[HSE06] ytterbium cadmium antimonide Yb₂CdSb₂ (Cmc2₁): computed band gap with spin-orbit coupling = 0.00 eV
[HSE06] francium zinc fluoride FrZn₃F₉ (P6/mmm): computed band gap with spin-orbit coupling = 0.00 eV
[r2SCAN+rVV10] Cs2CuCmCl6 (Fm-3m): computed band gap with spin-orbit coupling = 1.67 eV
[r2SCAN] Ti₂Co₂RhIrSi₂ (P4̄m2): computed band gap with spin-orbit coupling = 0.07 eV
[r2SCAN] HfPd6Sb (P4/mmm): computed band gap with spin-orbit coupling = 0.00 eV
[r2SCAN] intermetallic CeAgSn (P6₃mc): computed band gap with spin-orbit coupling = 0.00 eV
[HSE06] calcium palladium antimonide CaPd₂Sb₂ (P4/nmm): computed band gap with spin-orbit coupling = 0.00 eV
[r2SCAN] intermetallic Hf₃Zr₃FeAl₂ (P6̄2m): computed band gap with spin-orbit coupling = 0.00 eV